First-principles data

| formula | space group | functional | result |
|---|---|---|---|
| C6H18Cl2N6Pt | P2_1/c, No. 14 | r2SCAN+rVV10 | electron mass (along b) 11 m_e; electron mass (at 6° from the normal to the bc plane) 12 m_e; electron mass (at 6° from c) 22 m_e |
| La3 Se6 Y1 | Pnnm, No. 58 | r2SCAN+rVV10 | electron mass (along c) 0.35 m_e; electron mass (along b) 0.59 m_e; electron mass (along a) 0.63 m_e |
| O4 Ta1 Ti1 | P2_1/c, No. 14 | r2SCAN+U | electron mass (along c) 0.40 m_e; electron mass (along b) 0.89 m_e; electron mass (normal to the bc plane) 13 m_e |
| CsHgSbCl6 | P312 | r2SCAN+rVV10 | electron mass (in the ab plane) 1.4 m_e; electron mass (along c) 1.5 m_e |
| Hf1 Mg2 N4 Ti1 | P2/m, No. 10 | r2SCAN meta-GGA | electron mass (along b) 0.35 m_e; electron mass (at 7° from [101]) 0.43 m_e; electron mass (at 7° from [10−1]) 1.0 m_e |
| Cs3 Mn1 O4 | Imm2, No. 44 | r2SCAN+U | electron mass (along b) 7.1 m_e; electron mass (along a) 8.4 m_e; electron mass (along c) 15 m_e |
| Rb4CdSb2 | R-3m | r2SCAN+rVV10 | electron mass (in the ab plane) 0.28 m_e; electron mass (along c) 0.23 m_e |
| Bi1 Cu1 S3 | Pnma, No. 62 | r2SCAN meta-GGA | electron mass (along b) 0.11 m_e; electron mass (along a) 2.7 m_e; electron mass (along c) 2.9 m_e |
| C21H18Si | P-1, No. 2 | r2SCAN+rVV10 | electron mass (at 12° from the normal to the ab plane) 2.6 m_e; electron mass (at 12° from b) 2.9 m_e; electron mass (at 24° from a) 8.5 m_e |
| At5 Cu1 Li4 | R3m, No. 160 | r2SCAN+rVV10 | electron mass (in the ab plane) 0.17 m_e; electron mass (along c) 0.74 m_e |
| Bi2WO6 (bismuth tungstate) | Cmc2_1, No. 36 | r2SCAN meta-GGA | electron mass (along c) 0.65 m_e; electron mass (along b) 2.1 m_e |
| RbYNiS3 | P21/m | r2SCAN+rVV10 | electron mass (along b) 0.51 m_e; electron mass (at 13° from the normal to the ab plane) 6.2 m_e; electron mass (at 13° from a) 26 m_e |
| C12H13Cl3O | P2_1, No. 4 | r2SCAN+rVV10 | electron mass (along b) 1.8 m_e; electron mass (along [101]) 15 m_e |
| Bi1 Fr1 Pb1 | Imm2, No. 44 | r2SCAN+rVV10 | electron mass (along a) 0.095 m_e; electron mass (along b) 2.3 m_e; electron mass (along c) 5.5 m_e |
| C24H36N2O4S2 | P-1, No. 2 | r2SCAN+rVV10 | electron mass (at 10° from a) 1.6 m_e; electron mass (at 2° from b) 6.5 m_e |
| La3AuGeSe7 | P63 | r2SCAN+rVV10 | electron mass (in the ab plane) 0.75 m_e; electron mass (along c) 0.51 m_e |
| As2 Cr1 O7 Zn1 | P2_1/c, No. 14 | r2SCAN+U | electron mass (at 2° from [10−1]) 0.37 m_e; electron mass (across that direction) 0.40 m_e |
| Br8 Cs1 Ga2 Rb1 | R-3, No. 148 | r2SCAN+rVV10 | electron mass (in the ab plane) 0.48 m_e; electron mass (along c) 0.78 m_e |
| Ce1 H6 Ir1 | R-3m, No. 166 | r2SCAN meta-GGA | electron mass (in the ab plane) 18 m_e; electron mass (along c) 23 m_e |
| RbKB2Br8 | R-3 | r2SCAN+rVV10 | electron mass (in the ab plane) 1.4 m_e; electron mass (along c) 1.7 m_e |
| F2 O3 Sr2 Ti1 | P4/nmm, No. 129 | r2SCAN meta-GGA | electron mass (in the ab plane) 0.62 m_e |
| Ca1 Ge1 Na2 | Pmmn, No. 59 | r2SCAN meta-GGA | electron mass (along a) 0.080 m_e; electron mass (along b) 0.093 m_e; electron mass (along c) 0.48 m_e |
| Cs2 Na3 O4 Tl1 | P2_1/c, No. 14 | r2SCAN meta-GGA | electron mass (at 24° from [101]) 0.40 m_e; electron mass (across that direction) 0.46 m_e |
| O7 S1 Te2 | Pmn2_1, No. 31 | r2SCAN+rVV10 | electron mass (along c) 0.40 m_e; electron mass (along b) 1.6 m_e; electron mass (along a) 1.9 m_e |
| C14H12CdO8S | P2/c, No. 13 | r2SCAN+rVV10 | electron mass (along b) 4.4 m_e; electron mass (at 18° from the normal to the bc plane) 6.1 m_e; electron mass (at 18° from c) 9.5 m_e |
| TlErCr2O8 | P-3m1 | r2SCAN meta-GGA | electron mass (in the ab plane) 1.5 m_e; electron mass (along c) 14 m_e |
| Br4 In2 K1 Tl1 | P2/m, No. 10 | r2SCAN+rVV10 | electron mass (along b) 0.26 m_e; electron mass (along [101]) 0.28 m_e; electron mass (along [10−1]) 0.83 m_e |
| MgCr2O7 (magnesium dichromate) | P2_1, No. 4 | r2SCAN meta-GGA | electron mass (at 6° from [101]) 7.4 m_e; electron mass (along b) 8.7 m_e; electron mass (at 7° from [10−1]) 46 m_e |
| Br6 Mn1 Tl2 Zn1 | I4, No. 79 | r2SCAN+U+rVV10 | electron mass (in the ab plane) 0.45 m_e; electron mass (along c) 0.49 m_e |
| Li4 O6 Pd1 Sn1 | C2, No. 5 | r2SCAN meta-GGA | electron mass (at 7° from [101]) 1.1 m_e; electron mass (along b) 3.1 m_e; electron mass (at 6° from [10−1]) 8.5 m_e |
| Mo4 O15 Pr2 | P-1, No. 2 | r2SCAN meta-GGA | electron mass (at 7° from a) 32 m_e |
| F6 Mg1 V1 | C2, No. 5 | r2SCAN+U | electron mass (along c) 6.3 m_e; electron mass (along a) 47 m_e |